Simulation summary

With MACE-MPA-0+D3(BJ) (machine-learned potential), we obtain for Ga2TeSe [P63mc] an average volume per atom of 27.1 Å³ per atom.